DFT results

1. silicon carbide (110) (F-43m) with an orthorhombic platinum monogermanide (001) overlayer: r²SCAN+rVV10 shortest interatomic distance across the interface 1.96 Å, interface dipole -0.57 eV
2. hexagonal indium nitride (10-10) with a hexagonal Ti3Se4(11-20) overlayer: r²SCAN+rVV10 shortest interatomic distance across the interface 1.83 Å, interface dipole 0.11 eV
3. rhombohedral CuRhO2(11-20) with an orthorhombic Ir3Si4(100) overlayer: r²SCAN+rVV10 shortest interatomic distance across the interface 1.64 Å, interface dipole 0.03 eV
4. hexagonal molybdenum diselenide (0001) with a tetragonal ditungsten boride (001) overlayer: r²SCAN+rVV10 shortest interatomic distance across the interface 2.53 Å, interface dipole 0.53 eV
5. tetragonal CZTS(100) with a cubic HfW2(100) overlayer: r²SCAN+rVV10 shortest interatomic distance across the interface 2.35 Å, interface dipole -0.83 eV
6. cubic magnesium ditelluride (110) with a rhombohedral bismuth(01-12) overlayer: r²SCAN+rVV10 shortest interatomic distance across the interface 2.90 Å, interface dipole -0.67 eV
7. cubic germanium(111) with a rhombohedral indium monoselenide (0001) overlayer: r²SCAN+rVV10 shortest interatomic distance across the interface 3.41 Å
8. monoclinic barium dititanate (10-1) with a cubic Pd3Sn(110) overlayer: r²SCAN+rVV10 shortest interatomic distance across the interface 2.09 Å, interface dipole 0.69 eV
9. cubic copper tantalum selenide (110) with a cubic FeCo(110) overlayer: r²SCAN+rVV10 shortest interatomic distance across the interface 2.43 Å, interface dipole -0.94 eV
10. tetragonal digallium pentatelluride (121) with a hexagonal chromium aluminum carbide (0001) overlayer: r²SCAN+rVV10 shortest interatomic distance across the interface 2.49 Å, interface dipole -0.35 eV
11. orthorhombic cadmium diphosphide (010) with a tetragonal pentatungsten trisilicide (100) overlayer: r²SCAN+rVV10 shortest interatomic distance across the interface 2.44 Å, interface dipole 0.82 eV
12. cubic lanthanum zirconate (110) with a cubic LaRh2(110) overlayer: r²SCAN+rVV10 shortest interatomic distance across the interface 2.13 Å, interface dipole 1.07 eV
13. rhombohedral barium titanate (11-20) with an orthorhombic Ru2Si(100) overlayer: r²SCAN+rVV10 shortest interatomic distance across the interface 1.92 Å, interface dipole 0.60 eV
14. P63/mmc PtSn(10-11) on P-3m1 TiS2(0001): r²SCAN+rVV10 shortest interatomic distance across the interface 2.38 Å, interface dipole -1.04 eV
15. cubic cadmium sulfide (100) with a tetragonal CuMnAs(001) overlayer: r²SCAN+rVV10 shortest interatomic distance across the interface 2.32 Å, interface dipole -1.75 eV
16. I4/mcm Zr2Ni(110) on Fm-3m Na2O(111): r²SCAN+rVV10 shortest interatomic distance across the interface 1.98 Å, interface dipole 2.95 eV